Compound  Symmetry  Case  Method  Remark  Result
MgY3Ir2  No. 123  (101) surface, 9.9 Å film  r2SCAN+rVV10  -  surface energy γ 1.7 J/m2
Sn3GeSi10  No. 8  substitutional P impurity at the Si site (P_Si) (site 9 of 10), 1 in 50  optPBE-vdW  doubtful: it includes the strain energy of another functional's geometry  substitutional energy 0.5 eV
BaPd2GeAs  No. 139  -  PET-OMAD-S (machine-learned potential)  -  B0 88 GPa
Y3Pt2AuZn3  No. 157  -  HISS  -  density of electronic states g(E) within roughly 0.4 eV on either side of the Fermi level 0.539 states/eV per atom
TlCl  Fm-3m  (110) surface, 11.2 Å film  SCAN  -  electron affinity χ 3.2 eV
MgZrPtPd  No. 216  neutral Pd-on-Pt antisite defect (Pd_Pt), 32-atom cell, from the pure elements  SevenNet-l3i5 (machine-learned potential)  -  defect formation energy 0.7 eV
MgLaRhGe2  I-4m2  Ba substituting for La, 1 in 5  OFR2  -  density of electronic states g(E) within roughly 0.4 eV on either side of the Fermi level 0.579 states/eV per atom
WMoCr  No. 156  -  PBEsol  -  density of electronic states g(E) within roughly 0.2 eV on either side of the Fermi level 0.601 states/eV per atom; Hill-averaged shear modulus GH 130.3 GPa; VRH Young's modulus 340.2 GPa; second-order elastic constant C11 456.6 GPa; second-order elastic constant C12 200.7 GPa; second-order elastic constant C13 214.8 GPa
CdHg2ZnS4  No. 160  substitutional Ga impurity at the Zn site (Ga_Zn), 1 in 4  vdW-DF3-opt1  doubtful: it includes the strain energy of another functional's geometry  substitutional energy 0.7 eV
ordered Sr1.25Ca0.75Si  No. 6  substitutional La impurity at the Sr site (La_Sr) (site 3 of 5), 1 in 10  LDA  -  theoretical highest occupied to lowest unoccupied eigenvalue gap 0.000 eV
Lu3Te2SeH3  No. 155  -  SCAN+rVV10  -  V/N 17 A^3/atom
In5N3P2  R3m  neutral P vacancy (site 1 of 2), 30-atom cell  r2SCAN  -  density of electronic states g(E) within roughly 0.4 eV on either side of the Fermi level 0.128 states/eV per atom